DFT results

[HSE06] SnSi₅Ge₆ (P2), phosphorus incorporated on the germanium sublattice (P_Ge) (next to 3 Si and 1 Sn), 1 in every 12 substituted: theoretical largest E_g near the Fermi energy = 0.672 eV, theoretical energy gap between occupied and unoccupied states = 0.000 eV